Computed values

formula & method & remark & relative stability of substitutional Cl (energy above the lowest-energy Cl state there) [eV] & energy of the Cl–vacancy pair on the Cu lattice sites above the Cl ground-state configuration there [eV] & energy of interstitial or interstitialcy Cl above the most favourable Cl configuration there [eV] \\
\hline
diffusion of Cl along the Σ9 (114)[1-10] symmetric tilt grain boundary of fcc Cu & r2SCAN meta-GGA & this method missed its lab check & 0.00 & 0.23 & 0.69 \\